| compound | case | method | remark | result |
|---|---|---|---|---|
| bare α-Al2O3(0001) | surface Al atom (bonded to 5 O; 0.7 Å below the adsorbate-free surface's top heavy atom) beside reacted InMe3 (split into CH3In (on O) and 2 × CH3 (on Al)), coverage 0.73 per nm² | HSE06 ΔSCF on r2SCAN+rVV10 geometries | its lab check passed, but had no case like this; other products may be lower | core-level Al 2p3/2 binding-energy shift (relative to the substrate's own line) -0.12 eV |
| α-quartz SiO2(0001) with 9.7 geminal silanols per nm² | Al atom (bonded to 3 C, and to O of the surface) of intact adsorbed AlEt3, coverage 0.70 per nm² | r2SCAN ΔSCF on r2SCAN+rVV10 geometries | not checked against measurements | core-level Al 2p3/2 binding-energy shift (relative to Al bonded to 3 C in gaseous AlEt3) -1.23 eV; initial-state part of the Al 2p3/2 shift (relative to Al bonded to 3 C in gaseous AlEt3) -0.42 eV; final-state (screening) part of the Al 2p3/2 shift (relative to Al bonded to 3 C in gaseous AlEt3) -0.81 eV |
| AlN(10-10) (clean surface) | Al atom (in AlCl2; bonded to 2 Cl, and to 2 N and Al of the surface) of reacted AlCl3 (split into AlCl2 (on Al and N) and Cl (on Al)), 1.08 nm⁻² coverage | PBEsol ΔSCF on r2SCAN+rVV10 geometries | its lab check passed, but had no case like this; other products may be lower | core-level Al 2p3/2 binding-energy shift (relative to the substrate's own line) 2.20 eV |
| RuAl(110) (clean surface) | surface Al atom (bonded to 6 Ru and 3 Al, and to S of the adsorbate; level with the adsorbate-free surface's top heavy atom) beside reacted H2S (split into S (on Al and Ru) and 2 × H (on Ru)), 1.00 nm⁻² coverage | PBEsol ΔSCF on r2SCAN+rVV10 geometries | its lab check passed, but had no case like this; other products may be lower | core-level Al 2p3/2 binding-energy shift (relative to the substrate's own line) 0.52 eV |
| bare NiAl(110) | surface Al atom (bonded to 6 Ni and 4 Al, and to I of the adsorbate; 0.1 Å below the adsorbate-free surface's top heavy atom; one of 4 alike) beside reacted SiI4 (split into Si (on Al and Ni) and 4 × I (on Al and Ni)), coverage 1.08 per nm² | r2SCAN ΔSCF on r2SCAN+rVV10 geometries | its lab check passed, but had no case like this; other products may be lower | core-level Al 2p3/2 binding-energy shift (relative to the substrate's own line) 0.27 eV; initial-state part of the Al 2p3/2 shift (relative to the substrate's own line) 0.49 eV; final-state (screening) part of the Al 2p3/2 shift (relative to the substrate's own line) -0.22 eV |